{"formula": "SiO2 film on (1-100)-oriented 4H-SiC", "case": "Si atom (bonded to 4 C at 1.88 to 1.91 Å; 3.7 Å from the defect's centre; 1.9 Å into the 4H-SiC from the interface) at interstitial H (charge -1; 5.5 Å into the 4H-SiC from the interface) in a stack", "xc": "r2SCAN ΔSCF on HSE06 geometries", "remark": "atoms' shifts narrowly missed their lab check; one small model of the interface; the frozen core made Si's shifts 12% too large in test molecules", "core-level Si 2p binding-energy shift (relative to the mean line inside the 4H-SiC without the defect) [eV]": -0.18}
{"formula": "Si4O5N2/Si(001)", "case": "Si atom (bonded to 1 N at 1.74 Å and 3 Si at 2.34 to 2.51 Å; bonded to the added N; 1.1 Å into the Si from the interface) at an O vacancy with added NH (charge 0; 0.2 Å into the amorphous Si4O5N2 from the interface) in a stack", "xc": "PBEsol ΔSCF on HSE06 geometries", "remark": "atoms' shifts narrowly missed their lab check; one small model of the interface; the frozen core made Si's shifts 12% too large in test molecules", "core-level Si 2p binding-energy shift (relative to the mean line inside the Si without the defect) [eV]": 0.54, "initial-state part of the Si 2p shift (relative to the mean line inside the Si without the defect) [eV]": 0.31, "final-state (screening) part of the Si 2p shift (relative to the mean line inside the Si without the defect) [eV]": 0.23}
{"formula": "SiO2/Si(111)", "case": "Si atom (bonded to 4 Si at 2.38 to 2.48 Å; 1.4 Å from the defect's centre; 0.4 Å into the Si from the interface) at an O vacancy (charge 0; 1.0 Å into the amorphous SiO2 from the interface) in a stack", "xc": "PBEsol ΔSCF on HSE06 geometries", "remark": "atoms' shifts narrowly missed their lab check; one small model of the interface; the frozen core made Si's shifts 12% too large in test molecules", "core-level Si 2p binding-energy shift (relative to the mean line inside the Si without the defect) [eV]": 0.28, "initial-state part of the Si 2p shift (relative to the mean line inside the Si without the defect) [eV]": 0.19, "final-state (screening) part of the Si 2p shift (relative to the mean line inside the Si without the defect) [eV]": 0.09}
{"formula": "4H-SiC", "case": "pair made of Si on the C site and S incorporated on the C sublattice (Si_C–S_C), 4H polytype, charge 0, on the C site with 4 Si at 1.88 to 1.90 Å and the C site with 4 Si at 1.89 Å, atom: Si with 4 Si at 2.14 to 2.16 Å, part of the defect", "xc": "HSE06 ΔSCF on r2SCAN geometries", "remark": "such values missed their lab check; the frozen core may make Si's shifts 10 to 20% too large", "core-level Si 2p binding-energy shift (relative to the mean over Si's sites in the perfect crystal) [eV]": -2.78}